DFT results

crystal & functional & E − E_initial [eV] \\
\hline
Al2O3: α-Al2O3 with 1 Cl and 1 N added, and 3 O removed, structure 83323b & PBEsol & 0.15 \\
WS2: monolayer WS2 with 4 O added and 1 S removed, structure a2d721 & PBEsol & -0.82 \\
Si: the Si(001) surface with 2 N and 2 H added, structure 18f26c & PBEsol & -2.46 \\
ZrO2: monoclinic ZrO2 with 2 Al and 1 O added, and 2 Zr removed, in charge state −1, structure eb7a87 & PBEsol & -0.98 \\
HfO2: polar orthorhombic HfO2 with 1 C and 1 Zr added, and 1 Hf and 2 O removed, in charge state +2, structure 55b189 & PBEsol & -0.64 \\
SiC: 4H-SiC with 1 N and 1 H added, structure 7d41b1 & PBEsol & 0.55 \\
AlN defect structure 508078 (atoms added: 1 C, 1 Sc and 3 H, atoms removed: 1 Al) & PBEsol & -0.54 \\
Cu: the Cu(111) surface with 1 Cl, 2 O and 1 H added, structure f6fb2f & PBEsol & -0.79 \\
In2O3: In2O3 with 2 Sn added and 3 In removed, in charge state −1, structure 6eca24 & PBEsol & -0.27 \\
MoS2: monolayer MoS2 with 1 Mo and 3 Si added, structure 819b45 & PBEsol & -3.62 \\
SiO2: α-quartz with 1 Al, 1 N and 1 H added, and 2 O and 1 Si removed, in charge state +2, structure 3dbebd & PBEsol & -0.21 \\
C: diamond with 1 N, 2 Si and 1 H added, and 4 C removed, in charge state −1, structure 19d8cb & PBEsol & 0.11 \\
InAs: the InAs(110) surface with 1 O and 1 Si added, structure e941aa & PBEsol & -0.76 \\
TiN: the TiN(001) surface with 3 O added, structure 9eec5c & PBEsol & -3.41 \\
GaN: GaN with 1 C, 1 Mg and 1 H added, and 1 Ga and 2 N removed, structure 84433e & PBEsol & -0.36 \\
Ge: the Ge(001) surface with 1 Cl, 1 Ge, 1 S and 2 H added, structure 8100f8 & PBEsol & 0.17 \\